| crystal | system | method | remark | portion of the band attributable to the stated motion [%] |
|---|---|---|---|---|
| amorphous InGaZnO₄ with a surface OH density of 6.9 nm⁻² | band of the rock of CH2 bonded to C and N (mixed with the rock of CH3 bonded to C; the higher in wavenumber of 2 such; one mode per cell) at the reacting site before the step O-SiH2(NEt2)* + H2O → O-SiH2(OH)* + HNEt2 (earlier: SiH2(NEt2)2 binds at O-H and loses NEt2 as HNEt2), lateral cell size 1.2 nm² | r2SCAN+rVV10 | one small patch, and a learned potential made the glass | 37 |
| α-cristobalite SiO2(101) with 4.9 single silanols per nm² | band of the bend of OH bonded to Hf and Si (one mode per cell) at the reacting site after the step O-Hf(NEtMe)(OH)2* + H2O → O-Hf(OH)3* + HNEtMe (earlier: Hf(NEtMe)4 binds at O-H and loses NEtMe as HNEtMe, then H2O replaces the grafted group's NEtMe with OH, releasing HNEtMe (twice)), 1.6 nm² cell | r2SCAN+rVV10 | the product may have lower forms | 77 |
| chlorinated α-Al2O3(0001), with 5.1 terminal Cl and 5.1 bridging OH per nm² | band of the bend of OH bonded to three Al (mixed with the antisymmetric Al-O stretch of OH bonded to three Al; the lower in wavenumber of 2 such; 7 modes per cell), lateral cell size 1.4 nm² | r2SCAN+rVV10 | less sure, as it couples to atoms that were held | 77 |
| bare Rh(111) surface | band of the rock of CH3 bonded to N (the highest in wavenumber of 3 such; one mode per cell) at the reacting site after the step SiMe3(NMe2) → SiMe3* + NMe2*, lateral cell size 1.0 nm² | r2SCAN+rVV10 | the product may have lower forms | 75 |
| bare Mo(110) surface | band of the in-plane vibration of H bonded to three Mo (mixed with the up-and-down vibration of H bonded to three Mo; the higher in wavenumber of 2 such; one mode per cell) at the reacting site after the step N2H4 → NHNH2* + H* (N2H4 dissociates at a bond to H), lateral cell size 1.1 nm² | r2SCAN+rVV10 | the product may have lower forms | 66 |
| (0001)-oriented β-Si₃N₄ with 6.0 NH₂ and 6.0 NH surface species per nm² | band of the bend of CH bonded to two C and Ru (mixed with the C-C stretch of CH bonded to two C and Ru; the highest in wavenumber of 7 such; 2 modes per cell) at the reacting site after the step Ru(chd)(CO)3 → Ru(chd)(CO)2* + CO (chd = 1,3-cyclohexadiene), lateral cell size 1.5 nm² | r2SCAN+rVV10 | the product may have lower forms | 46 |
| hydroxylated MgO(111), with 13.1 bridging OH per nm² | band of the skeletal bend at N bonded to two C and Hf (mixed with the antisymmetric Hf-N stretch of N bonded to two C and Hf; rock of CH3 bonded to N; one mode per cell) at the reacting site after the step O-H* + Hf(NMe2)4 → O-Hf(NMe2)3* + HNMe2, 0.9 nm² cell | r2SCAN+rVV10 | the product may have lower forms | 28 |
| bare Ru(0001) surface | band of the antisymmetric deformation of CH3 bonded to N (mixed with the umbrella of CH3 bonded to N; the higher in wavenumber of 2 such; 2 modes per cell) at the reacting site before the step SiMe3* → SiMe2* + Me* (earlier: SiMe3(NMe2) dissociates at its bond to NMe2), lateral cell size 1.0 nm² | r2SCAN+rVV10 | - | 76 |
| 4H-SiC(0001), with one OH on each top Si atom | band of the torsion of OH bonded to Si (mixed with the bend of OH bonded to Hf and Si; one mode per cell) at the reacting site after the step O-H* + HfCl4 → O-HfCl3* + HCl, 1.0 nm² cell | r2SCAN+rVV10 | an idealized termination; the product may have lower forms | 59 |
| H-saturated Ge(100)-2×1 (two H per dimer, one on each Ge) | band of the skeletal bend at N bonded to two C and Hf (mixed with the torsion of CH3 bonded to C; skeletal bend at Hf bonded to Ge and three N; the lower in wavenumber of 2 such; one mode per cell) at the reacting site after the step Ge-H* + Hf(NEtMe)4 → Ge-Hf(NEtMe)3* + HNEtMe, lateral cell size 1.3 nm² | r2SCAN+rVV10 | the product may have lower forms | 36 |
| pristine Si(001)(2×1) | band of the twist of BH2 bonded to C and Si (one mode per cell) at the reacting site after the step BH3(g) → BH2* + H* (at the two atoms of one dimer (bare Si and bare C)), lateral cell size 2.4 nm² | r2SCAN+rVV10 | the product may have lower forms | 75 |
| bare Ir(111) surface | band of the rock of CH3 bonded to N (the highest in wavenumber of 3 such; one mode per cell) at the reacting site after the step SiMe3* → SiMe2* + Me* (earlier: SiMe3(NMe2) dissociates at its bond to NMe2), lateral cell size 1.0 nm² | r2SCAN+rVV10 | the product may have lower forms | 67 |
| hydroxylated monoclinic HfO2(-111), with 2.3 terminal OH and 2.3 bridging OH per nm² | band of the antisymmetric Hf-O stretch of O bonded to three Hf and Mo (mixed with the Hf-O stretch of O bonded to Hf and Mo; Mo-O stretch of O bonded to three Hf and Mo; one mode per cell) at the reacting site after the step O-H* + MoO2Cl2 → O-MoO2Cl* + HCl, 1.3 nm² cell | r2SCAN+rVV10 | the product may have lower forms; less sure, as it couples to atoms that were held | 41 |
| AlN(10-10) surface with each top-layer Al capped by one OH and each top-layer N by one H | band of the Al-O stretch of OH bonded to Al (one mode per cell), lateral cell size 0.9 nm² | r2SCAN+rVV10 | - | 76 |